Calculated properties

PET-OMAD-S (machine-learned potential) gives Sc6Al2CN (Fm-3m, #225) (ε_[111] = -1.2%, uniaxial) a volume per atom of 17.2 Å³ per atom.
DFT-r2SCAN predicts that RuAl2 (I4/mmm, #139) (ε_[110] = -2.25%, uniaxial) has a volume per atom of 13.6 Å³ per atom.
rev-vdW-DF2 predicts that Rh3Zn (Pmmm, #47) has a volume per atom of 13.8 Å³ per atom.
DFT-r2SCAN gives Sn4CdPbS2Te4 (Cm, #8) a polycrystalline transverse sound velocity of 1.395 km/s and a Debye temperature ΘD from the average sound velocity of 145.5 K.
rVV10 gives 3R-niobium diselenide (ε_[11-20] = -0.5%, uniaxial) (remark: without LO-TO splitting) a maximum zone-center phonon frequency (no LO-TO splitting) of 266 cm⁻¹.
r2SCAN+D3(BJ) predicts that Zr2PtS6 (P-3m1) (+3% uniaxial strain along [1-100], other dimensions held) has a lowest q = 0 optical phonon frequency ν_opt (minus sign if imaginary) of 24.85 cm⁻¹.
PET-OMAD-S (machine-learned potential) gives SrMgNI (P63mc) a lowest q = 0 optical phonon frequency ν_opt (minus sign if imaginary) of 37.97 cm⁻¹.
DFT (LDA) gives ScCuOSe (P4/nmm) a calculated bandgap energy of 1.18 eV.